YRhGe2 (Immm) by r²SCAN + SOC (remark: The undoped crystal's own electrons and holes change the coefficient by 10 μV/K or more up to 10²¹ per cm³ at 300 K, up to 10²¹ at 600 K and up to 10²¹ at 900 K, and the second set's often at heavier doping and lower temperature too. Those values, of which some even have their sign reversed, hang on the overlap, and on giving electrons and holes the same relaxation time) => undoped conductivity over relaxation time (a, 300 K) 460 ×10¹⁸ per Ω m s, undoped conductivity over relaxation time (a, 600 K) 460 ×10¹⁸ per Ω m s, undoped conductivity over relaxation time (a, 900 K) 460 ×10¹⁸ per Ω m s, undoped conductivity over relaxation time (b, 300 K) 70 ×10¹⁸ per Ω m s, undoped conductivity over relaxation time (b, 600 K) 72 ×10¹⁸ per Ω m s, undoped conductivity over relaxation time (b, 900 K) 77 ×10¹⁸ per Ω m s